DFT results

Within RPBE on r²SCAN geometries, Zr substituting for W in amorphous W64B20N16 (arithmetic mean over sites) (remark: not checked against measurements; a learned potential made the glass; other atoms move most in some hops; some hops end in hardly any well; some hops differ from the host atom's; sites were chosen for an easy hop of the host's atom) is found to have a vacancy-hop activation energy relative to W self-diffusion (migration barrier difference minus binding energy) of -1.08 eV.
Within RPBE on r²SCAN geometries, Bi substituting for W in amorphous WSi2 (arithmetic mean over sites) (remark: not checked against measurements; a learned potential made the glass; some hops don't start from their lowest state; some hops differ from the host atom's; other atoms move most in some hops; some hops end in hardly any well; sites were chosen for an easy hop of the host's atom) is found to have a vacancy-hop activation energy relative to W self-diffusion (migration barrier difference minus binding energy) of -2.51 eV.
K on W's site in amorphous WSi2 (mean over sites) was studied in r²SCAN (remark: not checked against measurements; a learned potential made the glass; some hops differ from the host atom's; only 1 site gave a value; sites were chosen for an easy hop of the host's atom), where its vacancy-hop activation energy relative to W self-diffusion (migration barrier difference minus binding energy) equals -4.00 eV.